First-principles data

* monoclinic C$_{6}$H$_{8}$Cl$_{2}$CuN$_{2}$ (space group C2/m): r²SCAN+rVV10 crystal density 2.07 g/cm^3
* tetragonal Ti$_{2}$RhGa (space group P4/mmm): r²SCAN shortest Ti–Ga bond length 2.75 angstrom, shortest Ti–Rh bond length 2.75 angstrom
* tetragonal La$_{2}$In$_{8}$Al (space group P4/mmm): r²SCAN unscreened Drude plasma energy 4.97 eV, lowest of the three principal unscreened plasma energies 4.83 eV, first (lowest) plasmon energy 11.75 eV, negative of the ratio of the real to the imaginary part of the permittivity at 633 nm 0.88, percentage of solar radiation absorbed by an opaque slab 26 %, luminous transmittance of a 10 nm thick film 22 %
* trigonal BaCa$_{2}$S$_{3}$ (space group P$\bar{3}$m1): r²SCAN+rVV10 shifted to the HSE06 gap optical absorption edge at 1 μm⁻¹ (direct transitions only) 3.61 eV, computed E$_{onset}$ − E$_{g}$ 0.61 eV, optical absorption edge at 10 μm⁻¹ (direct transitions only) 3.79 eV, optical absorption coefficient for vertical transitions at a wavelength of 589 nm 0.00 per μm, limiting efficiency of a 0.5-micrometre-thick solar cell based on the direct absorption spectrum 0.7 %